First-principles data

C5N4 (space group R3c), +2% biaxial strain in the (11-20) plane by HSE06+D3 → volume 15.5 Å³/atom
Ag5 Al1 Zn4 (space group P4/mmm, no. 123) by HSE12+SOC → calculated bandgap energy 0.00 eV
Ge1 Ni5 Pb1 (space group P4/mmm, no. 123), on the lattice of Pt5PbGe by HSEsol → elastic stiffness coefficient c33 51.87 GPa, elastic stiffness coefficient c44 25.06 GPa, Poisson's ratio (Hill) 0.168, polycrystalline longitudinal elastic wave velocity vl 2.782 km/s, polycrystalline transverse sound velocity 1.758 km/s, θD from elastic constants 227.1 K
Ge1 Hg1 Li2 S2 Se2 (space group Fmm2, no. 42) by LDA (remark: doubtful) → directional harmonic mean hole mass ⟨1/mh*⟩⁻¹ 0.444 m₀